First-principles data

B3LYP-D4/C-PCM predicts that the first intermediate in the aqueous cleavage of the Si-H bond of SiF3-H by HF (3 further explicit waters, etchant at 1 mol/L, associative path; at this point: adduct) has a Si–H_LG distance (LG: leaving group) of 1.468 Å.

ωB97X-D3(BJ) predicts that the oxidative addition Mo(CO)5(g) + SiH2Cl2(g) → MoH(SiHCl2)(CO)5(g) (remark: the bond is only partly broken in the product) has an internuclear distance R(Si-H) of the ruptured bond in the reaction product of 1.65 Å, a MBO(Si···H) for the cleaved bond in the product of 0.51, a Mo-Si distance in the product (new bond) of 2.56 Å, a Mayer bond order between the newly bonded Mo and Si atoms in the product of 0.58, a Mo-H distance in the product (new bond) of 1.77 Å and a Mayer bond order between the newly bonded Mo and H atoms in the product of 0.44.

B3LYP-D4/C-PCM gives the first intermediate in the aqueous cleavage of the Si-H bond of SiH(SiH3)2-H (a cluster model of silicon) by OH⁻ (3 further explicit waters, etchant at 1 mol/L, associative path; at this point: adduct) a Si–H_LG distance (LG: leaving group) of 1.497 Å, a Si-O bond length (entering group) of 1.910 Å and an angle between the newly formed bond and the leaving-group bond of 85 degrees.

ωB97X-D3(BJ) gives the transition state of the gas-phase reaction MoH2Cp2 + Si(NH2)4 → MoH(NH2)Cp2 + SiH(NH2)3 (singlet path; second reactant: a molecular model of an amino group; surface modeled: silicon nitride) a distance between the Si and H atoms of the bond being made of 1.65 Å and a Mayer bond order between the bond-forming Si and H atoms of 0.63.

B3LYP-D4/C-PCM gives the first transition state in the aqueous oxidation of the Si-H bond of Si(OH)2F-H by peracetic acid (3 further explicit waters, etchant at 1 mol/L, multistep oxidation; at this point: Si-O forms and H transfer) a Si–H_LG distance (LG: leaving group) of 1.470 Å, an absolute value of the imaginary frequency of 230 cm⁻¹, an internuclear distance of the nascent Si–O bond of 2.148 Å and an angle θ between the incipient bond and the bond to the leaving group (LG) of 75 degrees.

B3LYP-D4/C-PCM gives the first transition state in the aqueous oxidation of the Si-H bond of Si(OSiH3)3-H (a cluster model of silicon's native oxide) by H2O2 with HF (3 further explicit waters, etchant at 1 mol/L, its parts already together, multistep oxidation; at this point: Si-O forms and H transfer) a Si–H_LG distance (LG: leaving group) of 1.470 Å, an absolute value of the imaginary frequency of 130 cm⁻¹, an internuclear distance of the nascent Si–O bond of 2.164 Å and an angle θ between the incipient bond and the bond to the leaving group (LG) of 76 degrees.

B3LYP-D4/C-PCM gives the first intermediate in the aqueous cleavage of the Si-H bond of Si(SiH3)(PH2)(OH)-H (a cluster model of silicon with phosphorus) by OH⁻ (3 further explicit waters, etchant at 1 mol/L, associative path; at this point: adduct) a Si–H_LG distance (LG: leaving group) of 1.495 Å.

B3LYP-D4/C-PCM gives the first transition state in the aqueous cleavage of the Si-H bond of SiH(SiH3)2-H (a cluster model of silicon) by F⁻ (3 further explicit waters, etchant at 1 mol/L, associative path; at this point: Si-F forms) a Si–H_LG distance (LG: leaving group) of 1.485 Å, an absolute value of the imaginary frequency of 100 cm⁻¹, an internuclear distance of the nascent Si–F bond of 2.178 Å and an angle θ between the incipient bond and the bond to the leaving group (LG) of 82 degrees.

PBE0-D3(BJ) gives gaseous SiH2(NMe2)2 a Si-H bond length (central atom to ligand) of 1.493 Å, a Si-N bond length (central atom to ligand) of 1.713 Å, an intrinsic atomic orbital (IAO) charge of the central Si atom of 1.05 e and a q(Si) of the central atom from Bader analysis of 2.95 e.

ωB97X-D3(BJ) predicts that the gas-phase ligand exchange SiH(N(CH3)2)3 + Al(CH3)3 → Si(CH3)(N(CH3)2)3 + AlH(CH3)2 has a reacting Si-H bond length in reactant 1 of 1.49 Å, a Si-H Mayer BO (reacting bond, reactant 1) of 0.97, a first reactant's Hirshfeld charge on silicon of 0.41 e, a reacting Al-C bond distance in reactant 2 of 1.96 Å, a Mayer bond order of the reacting Al-C bond in the second reactant of 1.05 and a Hirshfeld charge on Al in the second reactant of 0.59 e.

ωB97X-D3(BJ) gives the pre-reactive complex for the protonolysis reaction SiH2Cl2 + (CH3)2NNH2 → SiHCl2NHN(CH3)2 + H2 in the gas phase (2S+1 = 1) a Si–H distance (bond broken in the reaction) of 1.48 Å, a Si–H Mayer BO (bond cleaved in the reaction) of 0.90, a H–N distance (bond broken in the reaction) of 1.02 Å, a H–N Mayer BO (bond cleaved in the reaction) of 0.98, a separation of the silicon and nitrogen atoms between which the reaction forms a bond of 2.30 Å and a Mayer bond order of the Si–N bond formed in the reaction of 0.35.

B3LYP-D4/C-PCM gives the second transition state in the aqueous oxidation of the Si-H bond of Si(SiH3)(SnH3)(OH)-H (a cluster model of SiGeSn) by HO2⁻ (3 further explicit waters, etchant at 1 mol/L, multistep oxidation; at this point: H-O forms, Si-H breaks, O-O breaks and 2 H transfers) a Si–H_LG distance (LG: leaving group) of 1.586 Å and an absolute value of the imaginary frequency of 636 cm⁻¹.

ωB97X-D3(BJ) gives the protolytic elimination of H2 from SiH2Cl2 + CH3OH to form SiHCl2OCH3 in the gas phase a reacting Si-H bond length in reactant 1 of 1.47 Å, a Si-H Mayer BO (reacting bond, reactant 1) of 0.94, a first reactant's Hirshfeld charge on silicon of 0.35 e, a reacting H-O bond distance in reactant 2 of 0.96 Å and a Mayer bond order of the reacting H-O bond in the second reactant of 0.98.

B3LYP-D4/C-PCM predicts that the intermediate in the aqueous cleavage of the Si-H bond of Si(GeH3)2(OH)-H (a cluster model of SiGe) by HF (3 further explicit waters, etchant at 1 mol/L, associative path; at this point: adduct) has a Si–H_LG distance (LG: leaving group) of 1.490 Å, a Si-F bond length (entering group) of 1.828 Å and an angle between the newly formed bond and the leaving-group bond of 89 degrees.

B3LYP-D4/C-PCM gives aqueous-phase Si(OSiH3)2(SiH3)-H (reactant, before attack at the bond written as a dash) a Si–H_LG distance (LG: leaving group) of 1.479 Å.

B3LYP-D4/C-PCM gives the intermediate in the aqueous cleavage of the Si-H bond of SiH-H on an edge of a ten-atom cage cut from silicon and capped with H, as on a (100) face (a cluster model of silicon) by HF2⁻ (3 further explicit waters, etchant at 1 mol/L, associative path; at this point: adduct) a Si–H_LG distance (LG: leaving group) of 1.498 Å, a Si-F bond length (entering group) of 1.842 Å and an angle between the newly formed bond and the leaving-group bond of 87 degrees.

ωB97X-D3(BJ) predicts that gaseous SiH(NEt2) (name: (diethylamido)hydridosilicon) has a distance from central Si to ligand H of 1.530 Å, an interatomic distance d(Si-N) of 1.706 Å and an angle H-Si-N of 95 degrees.

ωB97X-D3(BJ) gives gaseous SiH2(OtBu) (name: (tert-butoxo)dihydridosilicon) a distance from central Si to ligand H of 1.490 Å, an interatomic distance d(Si-O) of 1.643 Å, a hydrogen–silicon–hydrogen angle of 110 degrees, a θ_min(H–Si–O) of 106 degrees and a θ_max(H–Si–O) of 112 degrees.

ωB97X-D3(BJ) predicts that gaseous SiH2(NMe2)⁺ (singlet, cation of: (dimethylamido)dihydridosilicon) has a distance from central Si to ligand H of 1.465 Å, an interatomic distance d(Si-N) of 1.635 Å, a hydrogen–silicon–hydrogen angle of 124 degrees and an angle H-Si-N of 118 degrees.

ωB97X-D3(BJ) gives the transition state of the gas-phase ligand exchange SiH2Cl2 + SiH2I2 → SiHCl2I + SiH3I (singlet path) a distance between the Si and H atoms of the bond being made of 1.62 Å and a Mayer bond order between the bond-forming Si and H atoms of 0.43.

ωB97X-D3(BJ) gives the gas-phase oxidative addition IrCl(CO)2 + SiH2Cl2 → IrH(SiHCl2)Cl(CO)2 an internuclear distance R(Si-H) of the ruptured bond in the reaction product of 2.25 Å, a MBO(Si···H) for the cleaved bond in the product of 0.19, an Ir-Si distance in the product (new bond) of 2.29 Å, a Mayer bond order between the newly bonded Ir and Si atoms in the product of 0.96, an Ir-H distance in the product (new bond) of 1.58 Å and a Mayer bond order between the newly bonded Ir and H atoms in the product of 0.75.

ωB97X-D3(BJ) gives gaseous SiHClBr⁺ (singlet, cation of: bromochlorosilyl radical) an interatomic distance d(Si-H) of 1.463 Å, an interatomic distance d(Si-Cl) of 1.947 Å, an interatomic distance d(Si-Br) of 2.092 Å, an angle Br-Si-Cl of 121 degrees, an angle Br-Si-H of 121 degrees and an angle Cl-Si-H of 118 degrees.

ωB97X-D3(BJ) gives an intermediate in the oxidative addition reaction RhCl(CO) + SiH2Cl2 → RhH(SiHCl2)Cl(CO) in the gas phase (S = 1, with both the original and the newly formed bonds) a Si–H distance (bond broken in the reaction) of 1.55 Å, a Si–H Mayer BO (bond cleaved in the reaction) of 0.70, a separation of the rhodium and silicon atoms between which the reaction forms a bond of 2.55 Å, a Mayer bond order of the Rh–Si bond formed in the reaction of 0.36, a separation of the rhodium and hydrogen atoms between which the reaction forms a bond of 1.84 Å and a Mayer bond order of the Rh–H bond formed in the reaction of 0.28.

B3LYP-D4/C-PCM gives the first transition state in the aqueous cleavage of the Si-H bond of Si(OH)F2-H by OH⁻ (3 further explicit waters, etchant at 1 mol/L, associative path; at this point: Si-O forms and 2 H transfers) a Si–H_LG distance (LG: leaving group) of 1.463 Å, an absolute value of the imaginary frequency of 151 cm⁻¹, an internuclear distance of the nascent Si–O bond of 2.280 Å and an angle θ between the incipient bond and the bond to the leaving group (LG) of 79 degrees.

B3LYP-D4/C-PCM predicts that the second transition state in the aqueous cleavage of the Si-H bond of SiF3-H by HF (3 further explicit waters, etchant at 1 mol/L, associative path; at this point: Si-O forms) has a Si–H_LG distance (LG: leaving group) of 1.467 Å, an absolute value of the imaginary frequency of 67 cm⁻¹, an internuclear distance of the nascent Si–O bond of 2.858 Å and an angle θ between the incipient bond and the bond to the leaving group (LG) of 70 degrees.

B3LYP-D4/C-PCM gives the fourth transition state in the aqueous cleavage of the Si-H bond of Si(GeH3)F2-H (a cluster model of SiGe) by F⁻ (3 further explicit waters, etchant at 1 mol/L, associative path; at this point: Si-H breaks and 3 H transfers) a Si–H_LG distance (LG: leaving group) of 1.646 Å and an absolute value of the imaginary frequency of 737 cm⁻¹.

ωB97X-D3(BJ) gives the reactant complex (RC) for the insertion reaction SiH3N(CH3)2 + SiF2 → CH3N(CH3)SiH2SiHF2 in the gas phase (2S+1 = 1) a Si–H distance (bond broken in the reaction) of 1.47 Å, a Si–H Mayer BO (bond cleaved in the reaction) of 0.97, a silicon–silicon distance for the bond formed by the reaction of 3.18 Å, a MBO(Si–Si) for the bond made in the reaction of 0.05, a separation of the silicon and hydrogen atoms between which the reaction forms a bond of 3.34 Å and a Mayer bond order of the Si–H bond formed in the reaction of 0.00.

ωB97X-D3(BJ) predicts that the gas-phase insertion SiH2Cl2 + SiCl2 → SiHCl2SiHCl2 has a reacting Si-H bond length in reactant 1 of 1.47 Å, a Si-H Mayer BO (reacting bond, reactant 1) of 0.94 and a first reactant's Hirshfeld charge on silicon of 0.35 e.

B3LYP-D4/C-PCM predicts that the intermediate in the aqueous oxidation of the Si-H bond of Si(OSiH3)(SiH3)2-H (a cluster model of silicon's native oxide) by HO2⁻ (3 further explicit waters, etchant at 1 mol/L, multistep oxidation; at this point: adduct) has a Si–H_LG distance (LG: leaving group) of 1.490 Å.

B3LYP-D4/C-PCM gives the second transition state in the aqueous oxidation of the Si-H bond of Si(GeH3)2(SiH3)-H (a cluster model of SiGe) by HO2⁻ (3 further explicit waters, etchant at 1 mol/L, multistep oxidation; at this point: H-O forms, Si-H breaks and O-O breaks) a Si–H_LG distance (LG: leaving group) of 1.582 Å and an absolute value of the imaginary frequency of 677 cm⁻¹.

ωB97X-D3(BJ) gives the gas-phase reaction SiCl3(CH2CH2CH3) + SiH(OSiH3)3 → SiHCl2(CH2CH2CH3) + SiCl(OSiH3)3 (second reactant: a molecular model of a hydride; surface modeled: silica) a length of the new silicon–hydrogen bond in the first reaction product of 1.48 Å, a Mayer bond order of the new Si-H bond in the first product of 0.95, a Hirshfeld charge q(Si) in the first product of 0.36 e, a d(Si–Cl) of the new bond in the second product of 2.06 Å, a second-product Mayer bond order for the newly created Si–Cl bond of 1.12 and a Hirshfeld charge of the reaction-site Si atom in the second product of 0.57 e.

ωB97X-D3(BJ) gives the transition state of the gas-phase insertion SiH3N(CH3)2 + SiCl2 → CH3N(CH3)SiH2SiHCl2 (singlet path) an interatomic distance R(Si-H) of the cleaving bond of 1.75 Å, a MBO of the breaking Si–H bond of 0.40, a Si–Si bond-forming distance of 2.40 Å, a Mayer bond order (MBO) of the Si–Si bond being formed of 0.70, a distance between the Si and H atoms of the bond being made of 1.68 Å and a Mayer bond order between the bond-forming Si and H atoms of 0.52.